Calculated properties

Crystal, Case, Theory, Remark, "b(⁹¹Zr) (axial hf coupling, A∥ = a + 2b) [MHz]"
baddeleyite (ZrO2), "N-on-O substitution complexed with an Al-on-Zr substitution (N_O–Al_Zr), charge -1, spin 1/2, on the O site with 3 Zr at a mean 2.09 Å, about C1 symmetry, nucleus: Zr with 6 O at 2.05 to 2.31 Å and 1 N at 2.22 Å, 2.22 Å from the atom with the most spin", r2SCAN on HSE06 geometries, this charge is never the stable one; the isotropic part lacks core polarization; in a test radical the isotropic part was over 25% off the all-electron value, -0.53